DFT results

GGA-PBEsol gives the magnesium cadmium zinc oxide MgCdZnO$_3$ (Cm) (under 8 GPa) a longest Mg–neighbour distance in the first coordination sphere of 1.933 Å and a ΔV/V of -5.609 %.

GGA-PBEsol gives MgSiO$_3$ (magnesium metasilicate) (C2/m) (+4.5% (001) biaxial strain) a longest Mg–neighbour distance in the first coordination sphere of 2.468 Å and an out-of-plane strain ε$_⊥$ for the (001) orientation of -1.469 %.

GGA-PBE predicts that Mg3Hg3Se5S (Cm) (+0.5% biaxial strain in the (001) plane) has a longest Mg–neighbour distance in the first coordination sphere of 2.629 Å and an out-of-plane strain ε$_⊥$ for the (001) orientation of -0.409 %.

GGA-PBEsol gives ordered Mg$_{0.25}$Zn$_{0.75}$O (Cm) (ε_[001] = -0.5%, uniaxial) a longest Mg–neighbour distance in the first coordination sphere of 1.976 Å and a mean lateral strain ε$_{lat}$ of 0.182 %.